## tetragonal Sr2CaNSb (P4/mmm, #123)
PET-OMAD-S (machine-learned potential) results
remark: doubtful: the cell and its end members may not have kept one structure
alloy formation enthalpy from the Pm-3m parent compounds Ca3NSb and Sr3NSb: 13.86 meV per atom